First-principles data

crystal & symmetry & theory & result \\
\hline
antiperovskite Sr3SbN & Pm-3m & derived from AMSET without the carriers' screening of phonons (r²SCAN's bands fitted to HSE06's, with spin-orbit coupling), and from the phonons' Boltzmann equation (r²SCAN+rVV10) & p-type zT_max at 600 K with κ$_{lat}$ extrapolated from 300 K 0.167 \\
orthorhombic Ta$_{5}$B$_{6}$(101) surface & Cmmm, No. 65 & DFT-r2SCAN & surface energy 3.09 J/m^2 \\